DFT results

* CdMnTe2 (Cm), neutral native Te interstitial, cell size N_atoms = 32: optB86b-vdW+U total magnetization of the cell 0.002 μB, maximum spin magnetic moment on a single atom 4.489 μB
* MnRbSb (P4/nmm), neutral Rb vacancy, biaxial ε∥ = -1.5%, (001) plane in the ordered lattice's basis, cell size 24 atoms: r2SCAN+rVV10 (remark: doubtful) total magnetization of the cell 0.000 μB, maximum spin magnetic moment on a single atom 4.075 μB
* ordered MgSn0.25Si0.75N2 (P-4), neutral N vacancy (next to 1 Si), cell size N_atoms = 32: PBEsol total magnetization of the cell 0.999 μB, maximum spin magnetic moment on a single atom 0.151 μB
* ordered Mg0.5Cd0.5Sn0.5Si0.5O3 (R3), neutral Cd on the Sn site, cell size N_atoms = 70: WC total magnetization of the cell 2 μB, maximum spin magnetic moment on a single atom 0.243 μB